Calculated properties

r2SCAN+rVV10 run on LiMnSb (P4/nmm) finished: crystal density = 4.58 g/cm3, signed distance to the hull of all other phases (positive above) = 29 meV/atom, cohesive energy = 3.10 eV/atom
r²SCAN run on CaB₂S₄ (I-4) finished: crystal density = 2.53 g/cm3, signed distance to the hull of all other phases (positive above) = 59 meV/atom, cohesive energy = 4.75 eV/atom
r2SCAN+rVV10 run on PbTa(BF₄)F₆ (P1) finished: crystal density = 5.45 g/cm3, cohesive energy = 5.24 eV/atom
r²SCAN run on KLaCo₂O₆ (C2/c) finished: crystal density = 4.08 g/cm3, cohesive energy = 4.95 eV/atom
PBE run on CaMgPb (Pnma) finished: crystal density = 5.29 g/cm3, signed distance to the hull of all other phases (positive above) = -94 meV/atom, cohesive energy = 2.56 eV/atom, DOS at EF = 0.14 per eV per atom
r²SCAN run on LuBeSn (P63/mmc) finished: crystal density = 8.44 g/cm3, signed distance to the hull of all other phases (positive above) = 88 meV/atom, cohesive energy = 4.20 eV/atom, DOS at EF = 0.37 per eV per atom
PBE run on V₅CN₄ (Amm2) finished: crystal density = 6.15 g/cm3, cohesive energy = 6.54 eV/atom, DOS at EF = 0.58 per eV per atom
r²SCAN run on NiRh₂Al₃ (P4/mmm) finished: crystal density = 7.50 g/cm3, signed distance to the hull of all other phases (positive above) = 17 meV/atom, cohesive energy = 5.37 eV/atom, DOS at EF = 0.43 per eV per atom
r2SCAN+rVV10 run on Ag₂CdSnTe₄ (I4/mmm), NSP calculation finished: crystal density = 7.45 g/cm3, cohesive energy = 2.82 eV/atom, DOS at EF = 0.445 per eV per atom
r²SCAN run on CsTa(PO₄)₂ (C2/m) finished: crystal density = 4.11 g/cm3, signed distance to the hull of all other phases (positive above) = -26 meV/atom, cohesive energy = 5.87 eV/atom
PBE run on ZnIn₂S₄ (Cmc2₁) finished: crystal density = 4.58 g/cm3, signed distance to the hull of all other phases (positive above) = 133 meV/atom, cohesive energy = 3.08 eV/atom [lab value: ZnIn2S4 ((III)a layered polytype, R3m): density 4.42 g/cm³]
PBE run on YRh5 (P6/mmm) finished: crystal density = 9.82 g/cm3, signed distance to the hull of all other phases (positive above) = 82 meV/atom, cohesive energy = 5.76 eV/atom, DOS at EF = 1.32 per eV per atom
r2SCAN+U run on Al2VO4(AsO4) (C2) finished: crystal density = 2.61 g/cm3
r²SCAN run on BaLaCu₄O₈ (Pmmm) finished: crystal density = 5.37 g/cm3, signed distance to the hull of all other phases (positive above) = 29 meV/atom, cohesive energy = 4.78 eV/atom, DOS at EF = 0.21 per eV per atom
r²SCAN run on Sr₂PdSb (Fm-3m) finished: crystal density = 5.76 g/cm3, signed distance to the hull of all other phases (positive above) = 202 meV/atom, cohesive energy = 3.38 eV/atom, DOS at EF = 0.29 per eV per atom
r2SCAN+D4 run on C₃S₂Cl₄ (Cmcm) finished: crystal density = 1.98 g/cm3, signed distance to the hull of all other phases (positive above) = 140 meV/atom
r2SCAN+rVV10 run on PbF₄ (I4/mmm) finished: crystal density = 6.64 g/cm3, signed distance to the hull of all other phases (positive above) = 33 meV/atom, cohesive energy = 3.36 eV/atom [lab value: density 6.7 g/cm³ (tetragonal, 298 K), cohesive energy 3.02 eV per atom (heats of formation)]
r²SCAN run on NaTmTe₂ (R-3m) finished: crystal density = 6.01 g/cm3, signed distance to the hull of all other phases (positive above) = -103 meV/atom
r2SCAN+rVV10 run on CaP₂O₄F₄ (C2/c) finished: crystal density = 3.36 g/cm3, signed distance to the hull of all other phases (positive above) = 57 meV/atom, cohesive energy = 5.11 eV/atom
r²SCAN run on URuAl (P-62m) finished: crystal density = 11.01 g/cm3, signed distance to the hull of all other phases (positive above) = 46 meV/atom, cohesive energy = 5.59 eV/atom, DOS at EF = 1.03 per eV per atom
r2SCAN+rVV10 run on BaFe(CN)3 (P63/m) finished: crystal density = 4.01 g/cm3, signed distance to the hull of all other phases (positive above) = 203 meV/atom, cohesive energy = 5.92 eV/atom, DOS at EF = 0.05 per eV per atom
PBEsol run on Ti3SbH (Pm-3m) finished: crystal density = 6.39 g/cm3, DOS at EF = 1.04 per eV per atom
r²SCAN run on CsSr₂ReO₆ (P4/n) finished: crystal density = 6.26 g/cm3, signed distance to the hull of all other phases (positive above) = 18 meV/atom, cohesive energy = 5.36 eV/atom
r2SCAN+U run on FeAlO₂(OH)₂ (Fdd2) finished: crystal density = 4.05 g/cm3